DFT results

HSE predicts that a neutral Mo interstitial in K2MoO3S (C2/m, no. 12) (28-site supercell) (remark: doubtful: two programs disagree under PBEsol) has a largest on-site spin moment of 1.262 μB.